Within transition-state theory on rev-vdW-DF2//r2SCAN+rVV10, the reaction Ru(tmm)(CO)3 → Ru(tmm)(CO)3* (between the inhibitors; Ru(tmm)(CO)3 = tricarbonyl(trimethylenemethane)ruthenium) at a full inhibitor layer of butanal (bound by butanal → C4H7O* + ½ H2; 4.0 per nm²), less one molecule per cell, on bare (110) face of tungsten (A = 1.48 nm², P = 10 Pa) (remark: not checked against measurements; from a constrained structure, not a true saddle; the inhibitors move aside, over an unknown barrier; the top may be a constrained point on the way into the layer; the top may be too high; with estimated vibrations) is found to have a log10 of the net turnover frequency in s⁻¹ at 150 °C, neglecting competing reactions of -7.0, a log10 of the net turnover frequency in s⁻¹ at 250 °C, neglecting competing reactions of -6.3 and a log10 of the net turnover frequency in s⁻¹ at 350 °C, neglecting competing reactions of -5.7. Within transition-state theory on optB88-vdW//r2SCAN+rVV10, the reaction Hf(NMe2)4 → HfC8H24N4(H)* (in which the surface's O-H bond parts, with what it took from the surface in brackets; Hf(NMe2)4 = tetrakis(dimethylamido)hafnium) at a full inhibitor layer of 1-hexyne (bound by BuCCH + OH* → C6H9* + H2O; 5.0 per nm²), less one molecule per cell, on OH-terminated amorphous HfO₂ (6.7 OH nm⁻²) (A = 1.19 nm², P = 10 Pa) (remark: not checked against measurements; from a constrained structure, not a true saddle; one patch of a glass that a learned potential made; the product can fall back, so it assumes a further step that takes 1 s; the top may be a constrained point on the way into the layer; with estimated vibrations) is found to have a log10 of the net turnover frequency in s⁻¹ at 150 °C, neglecting competing reactions of -10.0, a log10 of the net turnover frequency in s⁻¹ at 250 °C, neglecting competing reactions of -12.1 and a log10 of the net turnover frequency in s⁻¹ at 350 °C, neglecting competing reactions of -13.5. Within transition-state theory on optB88-vdW//r2SCAN+rVV10, the reaction [C2H5O]* + Mo(CO)6 → [C2H5O]Mo(CO)5* + CO at a full inhibitor layer of ethanol (bound by EtOH → C2H5O* + ½ H2; 6.7 per nm²) on bare TiN(100) (1.78 nm² cell, gas at 10 Pa) (remark: not checked against measurements; from a constrained structure, not a true saddle; its electronic state is in doubt; the final products' energy is unknown; with estimated vibrations) is found to have a log10 of the net turnover frequency in s⁻¹ at 150 °C, neglecting competing reactions of -49.4, a log10 of the net turnover frequency in s⁻¹ at 250 °C, neglecting competing reactions of -40.3 and a log10 of the net turnover frequency in s⁻¹ at 350 °C, neglecting competing reactions of -34.1. The reaction O-[C3H9Si]* + Cu(hfac)2 → O-Cu(hfac)* + [C3H9Si]hfac (Cu(hfac)2 = bis(hexafluoroacetylacetonato)copper) at a full inhibitor layer of (dimethylamino)trimethylsilane (bound by SiMe3(NMe2) + H* → SiC3H9* + C2H7N; 0.7 per nm²) on methyl-terminated amorphous SiO₂ with residual OH (2.8 Si-CH₃ and 1.4 OH per nm²), a model of SiOCH (A = 1.45 nm², P = 10 Pa) was studied in transition-state theory on optB88-vdW//r2SCAN+rVV10 (remark: not checked against measurements; an unconfirmed saddle; crowded by its periodic images; one patch of a glass that a learned potential made; the slab may have a lower form; with estimated vibrations), where its log10 of the net turnover frequency in s⁻¹ at 150 °C, neglecting competing reactions equals -12.5, its log10 of the net turnover frequency in s⁻¹ at 250 °C, neglecting competing reactions equals -10.2 and its log10 of the net turnover frequency in s⁻¹ at 350 °C, neglecting competing reactions equals -8.9.